Computed values

1. (2×1)-reconstructed Si(100) surface with each dimer atom capped by one F, C atom (in C7H5CoO2; bonded to H, 2 C and Co; one of 5 alike) of reacted CoCp(CO)2 (inserted into a surface Si-Si bond), coverage 0.85 × 10¹⁴ cm⁻²: HSE06 ΔSCF on r2SCAN+rVV10 geometries (remark: not checked against measurements; other products may be lower) core-level C 1s binding-energy shift (relative to C bonded to H, 2 C and Co in gaseous CoCp(CO)2) -0.26 eV
2. α-cristobalite SiO₂(101) slab with single (Q3) silanols at a coverage of 4.9 nm⁻², C atom (in C16H42N4Zr; bonded to 3 H and C; one of 8 alike) of reacted Zr(NEt2)4 (turned into C16H42N4Zr (with H2 from the slab, on O)), coverage 0.61 × 10¹⁴ cm⁻²: HSE06 ΔSCF on r2SCAN+rVV10 geometries (remark: not checked against measurements; other products may be lower) core-level C 1s binding-energy shift (relative to C bonded to 3 H and C in gaseous Zr(NEt2)4) 0.77 eV
3. bare Ru(0001) slab, C atom (bonded to 3 H and C) of intact adsorbed butanal, coverage 0.99 × 10¹⁴ cm⁻²: RPBE ΔSCF on r2SCAN+rVV10 geometries (remark: not checked against measurements; the hole is probably overscreened in this small cell; a charge-transfer final state, so the main line may lie higher) core-level C 1s binding-energy shift (relative to C bonded to 3 H and C in gaseous butanal, after adding the adsorbate-free surface's work function) -0.90 eV
4. bare (0001) β-Si₃N₄, C atom (in C2H5; bonded to 2 H and C, and to Si of the surface) of reacted ZnEt2 (split into C2H5Zn (on N and Si) and C2H5 (on Si)), coverage 0.67 × 10¹⁴ cm⁻²: PBEsol ΔSCF on r2SCAN+rVV10 geometries (remark: not checked against measurements; the surface is metastable, as it has a lower form; other products may be lower) core-level C 1s binding-energy shift (relative to C bonded to 2 H, C and Zn in gaseous ZnEt2) -0.49 eV
5. OH-terminated m-HfO₂(1̄11) (terminal OH: 2.3 nm⁻², bridging OH: 2.3 nm⁻²), C atom (bonded to 2 O and C) of intact adsorbed acetic acid, coverage 0.76 × 10¹⁴ cm⁻²: HSE06 ΔSCF on r2SCAN+rVV10 geometries (remark: not checked against measurements; at best metastable, as a reacted form is lower; less sure, as electrons probably drifted into a level that the hole pulls down) C 1s CLS vs. the C site with 2 O and one C as bonded neighbors in gas-phase AcOH -0.82 eV
6. pristine (0001) facet of α-phase Al₂O₃, C atom (in C9H24HfN3; bonded to 3 H and N; one of 3 alike) of the adsorbed product of the step Hf(NEtMe)4 → Hf(NEtMe)3* + NEtMe*, coverage 0.73 × 10¹⁴ cm⁻²: PBEsol ΔSCF on r2SCAN+rVV10 geometries (remark: not checked against measurements; the product may have lower forms) C 1s CLS (reference: C bound to 3 H and 1 N in gas-phase TEMAHf) -0.33 eV
7. bare Rh(111), C atom (bonded to H, 2 C and Ru; C-C 1.41 to 1.43 Å, C-Ru 2.28 Å; one of 3 alike) of intact adsorbed Ru(EtCp)2, coverage 1.01 per nm²: r2SCAN ΔSCF on r2SCAN+rVV10 geometries (remark: not checked against measurements; partly dissociated, with a bond stretched by over 18%) EB(C 1s) + Φ(adsorbate-free surface) − EB(C 1s of C bonded to H, 2 C and Ru in gaseous Ru(EtCp)2, heavy neighbors at 1.43, 1.43 and 2.18 Å) -0.10 eV, initial-state part of the C 1s shift (relative to C bonded to H, 2 C and Ru in gaseous Ru(EtCp)2, 1.43, 1.43 and 2.18 Å from its heavy neighbours, after adding the adsorbate-free surface's work function) 2.04 eV, final-state (screening) part of the C 1s shift (relative to C bonded to H, 2 C and Ru in gaseous Ru(EtCp)2, 1.43, 1.43 and 2.18 Å from its heavy neighbours, after adding the adsorbate-free surface's work function) -2.14 eV
8. bare W(110), C atom (bonded to 3 H and Si; one of 2 alike) of intact adsorbed SiMe2(NMe2)2, coverage 0.88 per nm²: RPBE ΔSCF on r2SCAN+rVV10 geometries (remark: not checked against measurements; at best metastable, as a reacted form is lower) C 1s core-level shift relative to C bonded to 3 H and Si in gas-phase SiMe2(NMe2)2 after adding the work function of the adsorbate-free surface -0.24 eV
9. Mo(110) with one threefold-site O atom per two top-layer Mo atoms (2×1 periodicity), C atom (in C9H17HfN2; bonded to 3 H and N; one of 4 alike) of reacted HfCp(NMe2)3 (split into C9H17HfN2 (on Mo and O) and C2H6N (on Mo)), coverage 0.89 × 10¹⁴ cm⁻²: RPBE ΔSCF on r2SCAN+rVV10 geometries (remark: not checked against measurements; other products may be lower) C 1s core-level shift relative to C bonded to 3 H and N in gas-phase HfCp(NMe2)3, with the work function of the adsorbate-free surface added -0.63 eV
10. amorphous InGaZnO₄ with 6.9 OH groups/nm², C atom (in C6H15O3Si; bonded to 2 H, O and C; C-O 1.44 Å, C-C 1.51 Å; one of 2 alike) of the adsorbed product of the step O-H* + Si(OEt)4 → O-Si(OEt)3* + EtOH, coverage 0.86 × 10¹⁴ cm⁻²: HSE06 ΔSCF on r2SCAN+rVV10 geometries (remark: not checked against measurements; one small patch, and a learned potential made the glass; the surface is metastable, as it has a lower form; the product may have lower forms) core-level C 1s binding-energy shift (relative to C bonded to 2 H, O and C in gaseous Si(OEt)4) -0.43 eV